First-principles data

ωB97M-V//r2SCAN+rVV10 predicts that the reaction O-H* + HfCp2Me2 → O-Hf(C5H5)2Me* + CH4 (HfCp2Me2 = bis(cyclopentadienyl)dimethylhafnium) at a full inhibitor layer of butylphosphonic acid (bound by BuPO3H2 + OH* → PC4H10O3* + H2O; 3.4 per nm²), less one molecule per cell, on OH-terminated amorphous SiO₂ (4.1 OH nm⁻²) (surface cell area 1.45 nm²) (remark: not checked against measurements; a higher saddle may lie on the way; one patch of a glass that a learned potential made; the slab has a lower form) has a ΔE‡ relative to the separated reactants of 0.00 eV, an energy barrier with respect to the adsorbed state of 0.92 eV and an increase in TS energy caused by the inhibitor, relative to the uninhibited surface, each at its best site of 0.65 eV.
r2SCAN+rVV10 gives the reaction Mo(NtBu)2(NMe2)2 → Mo(NtBu)(NMe2)2* + NtBu* (Mo(NtBu)2(NMe2)2 = bis(tert-butylimido)bis(dimethylamido)molybdenum) at a full inhibitor layer of butanethiol (bound by BuSH → C4H9* + S* + ½ H2; 2.7 per nm²) on clean W(110) (surface cell area 1.48 nm²) (remark: not checked against measurements; from a constrained structure, not a true saddle; the inhibitors move aside, over an unknown barrier) a ΔE‡ relative to the separated reactants of 1.48 eV, an energy barrier with respect to the adsorbed state of 2.36 eV and an increase in TS energy caused by the inhibitor, relative to the uninhibited surface, each at its best site of 6.65 eV.
r2SCAN+rVV10 predicts that the reaction RuO4 → RuO3* + O* at a full inhibitor layer of 3-hexyne (bound by hexyne → C6H9* + ½ H2; 3.2 per nm²), less one molecule per cell, on clean Ru(0001) (surface cell area 1.57 nm²) (remark: not checked against measurements; from a constrained structure, not a true saddle) has a ΔE‡ relative to the separated reactants of -3.90 eV, an energy barrier with respect to the adsorbed state of 0.12 eV and an increase in TS energy caused by the inhibitor, relative to the uninhibited surface, each at its best site of 1.36 eV.
rev-vdW-DF2//r2SCAN+rVV10 predicts that the reaction N-H* + WF6 → N-WF5* + HF on amorphous Si₃N₄ with surface densities of 4.3 NH₂ and 4.3 NH per nm² (surface cell area 1.16 nm²) (remark: r2SCAN+rVV10 missed its lab check on barriers; its edge-sharing tetrahedra may be unusually reactive; one patch of a glass that a learned potential made; the saddle may be that of another motion; the slab has a lower form) has a ΔE‡ relative to the separated reactants of -0.32 eV.
r2SCAN+rVV10 predicts that the reaction O-H* + Hf(OtBu)4 → O-Hf(OtBu)3* + tBuOH (Hf(OtBu)4 = tetrakis(tert-butoxo)hafnium) at a full inhibitor layer of bis(dimethylamino)dimethylsilane (bound by SiMe2(NMe2)2 + H* → SiC4H12N* + C2H7N; 1.7 per nm²) on amorphous HfO2 with 6.7 OH per nm² (1.19 nm² cell) (remark: not checked against measurements; a higher saddle may lie on the way; a surface atom is drawn up, over an unknown barrier; an unconfirmed saddle; one patch of a glass that a learned potential made) has a ΔE‡ relative to the separated reactants of 0.59 eV and an increase in TS energy caused by the inhibitor, relative to the uninhibited surface, each at its best site of 2.67 eV.
HSE06-D3(BJ)//r2SCAN+rVV10 gives the reaction [C6H6N]* + Ru(tmm)(CO)3 → [C6H6N]Ru(tmm)(CO)2* + CO (Ru(tmm)(CO)3 = tricarbonyl(trimethylenemethane)ruthenium) at a full inhibitor layer of aniline (bound by aniline + OH* → C6H6N* + H2O; 3.9 per nm²), less one molecule per cell, on amorphous Ta2O5 with 4.7 OH per nm² (1.27 nm² cell) (remark: not checked against measurements; from a constrained structure, not a true saddle; one patch of a glass that a learned potential made; the slab has a lower form) a ΔE‡ relative to the separated reactants of 1.78 eV and an energy barrier with respect to the adsorbed state of 2.43 eV.
HSE06-D3(BJ)//r2SCAN+rVV10 gives the reaction [C2H3O2]* + MoCl5 → Cl* + [C2H3O2]MoCl4* at a full inhibitor layer of acetic acid (bound by AcOH + OH* → C2H3O2* + H2O; 5.6 per nm²), less one molecule per cell, on Cu₂O(100) with 5.6 bridging OH per 100 Å² (model for the native oxide on copper) (surface cell area 1.43 nm²) (remark: not checked against measurements; from a constrained structure, not a true saddle; the constraint may raise the top) a ΔE‡ relative to the separated reactants of -0.94 eV and an energy barrier with respect to the adsorbed state of 0.58 eV.
ωB97M-V//r2SCAN+rVV10 gives the reaction O-H* + WF6 → O-WF5* + HF on OH-terminated amorphous Al₂O₃ (7.2 OH nm⁻²) (surface cell area 1.11 nm²) (remark: r2SCAN+rVV10 missed its lab check on barriers; a higher saddle may lie on the way; one patch of a glass that a learned potential made; other bonds change too; the slab has a lower form) a ΔE‡ relative to the separated reactants of -0.66 eV.
r2SCAN+rVV10 predicts that the reaction HfCl4 → HfCl3* + Cl* on hydroxylated wurtzite ZnO(0001), with 5.6 bridging OH per nm² (1.08 nm² cell) (remark: this method missed its lab check on barriers; the polar slab has an unscreened field) has a ΔE‡ relative to the separated reactants of -3.34 eV.
HSE06-D3(BJ)//r2SCAN+rVV10 gives the reaction N-H* + HfCl4 → N-HfCl3* + HCl on amorphous Si₂N₂O with surface coverages of 1.7 nm⁻² for NH₂, 3.4 nm⁻² for OH and 3.4 nm⁻² for NH (surface cell area 1.18 nm²) (remark: r2SCAN+rVV10 missed its lab check on barriers; a lower path may exist; its edge-sharing tetrahedra may be unusually reactive; one patch of a glass that a learned potential made; the slab has a lower form) a ΔE‡ relative to the separated reactants of -0.39 eV.